Calculated properties

Crystal  System  Functional  Remark  Result
MoF6 adsorbed on fluorinated bixbyite Y2O3(111), with 3.1 bridging F per nm²  coverage 0.52 per nm², intact  r²SCAN+rVV10  partly dissociated, with a bond stretched by over 18%; a bond of the surface opens  E<sub>def</sub>,surf 3.35 eV; energy cost of distorting the adsorbate from its free geometry to its adsorbed geometry 3.97 eV; interaction term of the adsorption energy, with adsorbate and surface in their deformed geometries -10.39 eV; nonlocal vdW term of the adsorption energy -0.43 eV
CF<sub>2</sub> on fluorinated α-Al<sub>2</sub>O<sub>3</sub>(1-102) (8.2 terminal and 8.2 bridging F per nm²)  molecular adsorbate, areal density 0.82 nm⁻²  r²SCAN+rVV10  the surface is metastable, as it has a lower form; a bond of the surface opens  E<sub>def</sub>,surf 0.82 eV; energy cost of distorting the adsorbate from its free geometry to its adsorbed geometry 0.12 eV; interaction term of the adsorption energy, with adsorbate and surface in their deformed geometries -2.60 eV; nonlocal vdW term of the adsorption energy -0.14 eV; ΔZPE_ads 0.11 eV; highest harmonic wavenumber of the adsorbate 1379 1/cm